PBEsol predicts that CuCrOS [Pm] (under +1.2% shear between [010] and [100]) has a maximum spin magnetic moment on a single atom of 2.709 Bohr magnetons, an E_strain of 0.318 meV atom⁻¹ and a shearing stress of 0.671 GPa.
r2SCAN predicts that cubic perovskite potassium nickel trifluoride (biaxially strained by +0.75% in the (001) plane) (remark: not the ground state) has a maximum spin magnetic moment on a single atom of 1.801 Bohr magnetons, an E_strain of 0.561 meV atom⁻¹ and a ⟨σ_∥⟩ (tension positive) of 1.367 GPa. In the lab, unstrained KNiF3 (cubic, Pm-3m) shows an ordered moment of 2.2 μB (for Ni, 4.2 K).